Calculated properties

According to PBEsol+D3, a (100) slab of Al₂GaIn₂Sb₅ (I-4m2, No. 119) (6.7 Å film) has a CBM depth below vacuum of 4.53 eV.
At the DFT (LDA) level, a (101) slab of Ni₂RuY₃ (P4/mmm, No. 123) (12.7 Å film) shows a near-Fermi-level density of states (DOS, window half-width ≈ 0.2 eV) of 0.701 states/eV per atom.